formula; symmetry; case; functional; VBM depth below vacuum [eV]
monoclinic As₂O₃; P2₁; (30-1) facet, O-terminated, with O and AsO beneath, from the bulk band edges; r2SCAN+rVV10; 6.16
monoclinic C₄H₁₀N₂O₁₀Zn; C2/c; (001) facet, terminated by 2 O, with O, N and Zn beneath, from the bulk band edges; r2SCAN+rVV10; 7.95
triclinic Ba₂Zn₂B₆O₁₃; P-1; (001) facet, Zn-terminated, with 2 O beneath, from the bulk band edges; DFT (r2SCAN); 6.30
orthorhombic ordered Sn₀.₅Ge₀.₅O₂; Cmmm; (110) facet, O-terminated, with Ge beneath, from the bulk band edges; DFT (r2SCAN); 8.04
triclinic Cs₄MnAs₂S₈; P-1; (010) facet, Cs-terminated, with S beneath, from the bulk band edges; r2SCAN+rVV10; 4.13
monoclinic Ba₂Sb₂O₂Se₃; C2/m; (31-1) facet, O-terminated, with Se beneath, from the bulk band edges; hybrid DFT (HSE06); 4.12
scheelite-type AgTcO₄; -; (213) facet, O-terminated, with O, AgO₂ and Tc beneath, from the bulk band edges; DFT (r2SCAN); 7.30
orthorhombic Ag₂MgFeF₇; Imma; (013) facet, terminated by 2 F, with 2 F and AgMg₂Fe beneath, from the bulk band edges; r2SCAN+U; 6.68
orthorhombic ordered Hg₀.₅Cd₀.₅Te; Pmn2₁; (100) facet, HgCdTe₂-terminated, with HgCdTe₂ beneath, from the bulk band edges; hybrid DFT (HSE06); 5.39
Ba2TiS4; P21/m; (001) surface, ending in Ba over S, from the bulk band edges; hybrid DFT (HSE06); 4.96
Ag₂ZnAlF₇ weberite; -; (001) facet, terminated by 4 F, with Ag₂Al₂ beneath, from the bulk band edges; DFT (r2SCAN); 6.40
monoclinic Mn₃(PO₄)₂; P2₁/c; (011) facet, terminated by a half-occupied layer of O, with Mn, a half-occupied layer of O and P beneath, from the bulk band edges; hybrid DFT (HSE06); 7.09
Ba2MgMoO6; Fm-3m; (100) surface, ending in O over 2 Ba, from the bulk band edges; hybrid DFT (HSE06); 4.89
monoclinic MnGa₂F₆; C2/c; (010) facet, terminated by 2 F, with 2 F and 2 Ga beneath, from the bulk band edges; r2SCAN+U; 7.23
orthorhombic NaAlF₄; Cmcm; (001) facet, terminated by a half-occupied layer of F, with NaAlF beneath, from the bulk band edges; hybrid DFT (HSE06); 10.94
monoclinic LaCuTeSe; P2₁/c; (11-1) facet, Te-terminated, with Cu beneath, from the bulk band edges; r2SCAN+rVV10; 4.81
monoclinic Sc₂O₂(SeO₃); P2₁/c; (100) facet, O-terminated, with Se beneath, from the bulk band edges; hybrid DFT (HSE06); 7.52
orthorhombic ScNbCo₂Bi₂; Pmn2₁; (001) facet, Co-terminated, with ScBi beneath, from the bulk band edges; DFT (r2SCAN); 4.06
monoclinic ordered GeSe₀.₂₅S₀.₇₅; Pm; (103) facet, terminated by S (out of GeSeS), with Ge, Ge, a half-occupied layer of S and GeSeS beneath, from the bulk band edges; hybrid DFT (HSE06); 5.03
triclinic Bi₃NbO₇; P-1; (010) facet, Bi-terminated, with Bi and O beneath, from the bulk band edges; DFT (r2SCAN); 4.25
tetragonal ordered Mg₀.₂₅Cd₀.₇₅Te; I-42m; (102) facet, MgCd₃Te₄-terminated, with MgCd₃Te₄ beneath, from the bulk band edges; hybrid DFT (HSE06); 5.93
orthorhombic Cu₂ZnGeSe₂S₂; Fmm2; (010) facet, Cu₂Se₂-terminated, with ZnGeS₂ beneath, from the bulk band edges; hybrid DFT (HSE06); 5.86
rhombohedral Zn₂FeAl₃O₈; R-3m; (01-12) facet, terminated by a half-occupied layer of Al₂O₄, with Zn beneath, from the bulk band edges; r2SCAN+U; 6.66
tetragonal Ba₂ZnF₆; I4/mmm; (103) facet, terminated by a half-occupied layer of F, with F and F beneath, from the bulk band edges; hybrid DFT (HSE06); 8.58